First-principles data

According to GGA-PBEsol, CdSnS2 (R3m, No. 160) has a mh* (harmonic average over directions) of 0.583 m_0. At the r²SCAN level, GaBP2 (P3m1, No. 156) shows a mh* (harmonic average over directions) of 0.320 m_0. According to GGA-PBEsol, chalcopyrite LiGaTe2 (I-42d) has a mh* (harmonic average over directions) of 0.332 m_0, a Hill-averaged shear modulus GH of 12.40 GPa, an isotropic Young's modulus in the Voigt–Reuss–Hill (VRH) scheme of 32.63 GPa, a c11 of 40.62 GPa and a c12 of 20.05 GPa. At the optB88-vdW level, Sc3AlN4 (I4/mmm, No. 139) (+0.5% (001) biaxial strain) shows a mh* (harmonic average over directions) of 0.349 m_0. According to GGA-PBE, SiSe2 (P4_12_12, No. 92) has a mh* (harmonic average over directions) of 0.611 m_0. According to GGA-PBEsol, CsAuBr3 (I4/mmm, No. 139) (at the lattice parameters of CsAuI3) has a mh* (harmonic average over directions) of 0.430 m_0. According to GGA-PBE, ScAlN2 (P3m1, No. 156) has a mh* (harmonic average over directions) of 3.048 m_0. According to GGA-PBEsol, GaAlN2 (R3m, No. 160) has a mh* (harmonic average over directions) of 0.509 m_0. According to GGA-PBEsol, zinc-blende AlP (uniaxial [001] strain of +0.8%) has a mh* (harmonic average over directions) of 0.342 m_0, a Hill-averaged shear modulus GH of 45.98 GPa, an isotropic Young's modulus in the Voigt–Reuss–Hill (VRH) scheme of 117.1 GPa, a strain-induced change in total energy of 0.339 meV atom⁻¹ and a tension-positive uniaxial stress of 0.678 GPa. According to r²SCAN, B2NP (P-4m2, No. 115) (-1.5% biaxial strain in (001), no Poisson relaxation) has a mh* (harmonic average over directions) of 0.296 m_0, a strain-induced change in total energy of 7.673 meV atom⁻¹ and an average of the two in-plane principal stresses (tension taken as positive) of -9.377 GPa. At the revTPSS level, Nb4Fe4SbAs3 (P-43m, No. 215) shows a mh* (harmonic average over directions) of 0.943 m_0 and an enthalpy of mixing ΔH_mix from the F-43m end members NbFeSb and NbFeAs of 26.13 meV atom⁻¹. According to GGA-PBEsol, NaLi2As (Fm-3m, No. 225) has a mh* (harmonic average over directions) of 0.272 m_0, a Hill-averaged shear modulus GH of 26.95 GPa, an isotropic Young's modulus in the Voigt–Reuss–Hill (VRH) scheme of 64.67 GPa, a c11 of 64.03 GPa and a c12 of 21.84 GPa. At the rSCAN level, beta-cristobalite SiO2 (I-42d, No. 122) (+2% biaxial strain in (001), no Poisson relaxation) shows a mh* (harmonic average over directions) of 2.662 m_0, a strain-induced change in total energy of 0.273 meV atom⁻¹ and an average of the two in-plane principal stresses (tension taken as positive) of 0.891 GPa. At the revPBE level, cubic BAs (F-43m, No. 216) (+3% biaxial strain in (001), no Poisson relaxation) shows a mh* (harmonic average over directions) of 0.217 m_0. In the lab, InP (F-43m) at ambient pressure shows a hole mass of 0.56 m_e (300 K). According to GGA-PBE, InP (P = 4 GPa) has a mh* (harmonic average over directions) of 0.162 m_0. According to GGA-PBE, InCl (Cmcm, No. 63) has a mh* (harmonic average over directions) of 0.418 m_0. According to GGA-PBE, GeSiC2 (R3m) (+2.4% biaxial strain in the (0001) plane) has a mh* (harmonic average over directions) of 0.354 m_0, a strain-induced change in total energy of 18.61 meV atom⁻¹ and an average of the two in-plane principal stresses (tension taken as positive) of 9.988 GPa. At the GGA-PBEsol level, AlB2N3 (I-4m2, No. 119) (-1% (100) biaxial strain) (remark: doubtful) shows a mh* (harmonic average over directions) of 0.801 m_0. According to PBE+D4, rock-salt CaS (Fm-3m) (+1% uniaxial strain along [001]) has a mh* (harmonic average over directions) of 0.496 m_0, a strain-induced change in total energy of 0.820 meV atom⁻¹ and a tension-positive uniaxial stress of 1.234 GPa. At the LDA (VWN) level, Mg3ZnO4 (Pm-3m) (-3% biaxial strain in the (001) plane) (remark: doubtful) shows a mh* (harmonic average over directions) of 0.835 m_0. When ZnSe (phase not stated) is measured, the hole mass is 0.6 m_e (300 K, zincblende and wurtzite not distinguished). At the GGA-PBEsol level, wurtzite ZnSe (P63mc) shows a mh* (harmonic average over directions) of 0.258 m_0. According to GGA-PBEsol, CuPt-ordered InGaP2 has a mh* (harmonic average over directions) of 0.159 m_0, a Hill-averaged shear modulus GH of 39.84 GPa, an isotropic Young's modulus in the Voigt–Reuss–Hill (VRH) scheme of 101.3 GPa, a c11 of 131.7 GPa and a c12 of 45.95 GPa. According to mBJ, GaAl2P2As (I-4m2) has a mh* (harmonic average over directions) of 0.336 m_0. According to GGA-PBE, antifluorite Na2Te has a mh* (harmonic average over directions) of 0.646 m_0. According to WC, GeSi3 (P3m1, No. 156) (+1.6% biaxial strain in (0001), no Poisson relaxation) has a mh* (harmonic average over directions) of 0.182 m_0. According to PBEsol+D3(BJ), c-BP (-4.5% (111) biaxial strain) has a mh* (harmonic average over directions) of 0.280 m_0, a strain-induced change in total energy of 74.43 meV atom⁻¹ and an average of the two in-plane principal stresses (tension taken as positive) of -25.28 GPa. When CdTe (F-43m) is measured, the hole mass is 0.66 m_e (zincblende). According to GGA-PBEsol, CdTe has a mh* (harmonic average over directions) of 0.140 m_0. At the WC level, Al2PAs (P-4m2, No. 115) (+1% (001) biaxial strain) shows a mh* (harmonic average over directions) of 0.279 m_0. According to LAK, BaBe2N2 (I4/mcm, No. 140) (at the lattice parameters of SrBe2N2) has a mh* (harmonic average over directions) of 1.347 m_0. At the GGA-PBEsol level, SnS2 (I-42d, No. 122) shows a mh* (harmonic average over directions) of 0.560 m_0. According to r²SCAN, rock-salt CaSe (Fm-3m) (at 6 GPa) has a mh* (harmonic average over directions) of 0.399 m_0. According to PW91, AlN (-2.25% biaxial strain in (0001), no Poisson relaxation) has a mh* (harmonic average over directions) of 0.807 m_0.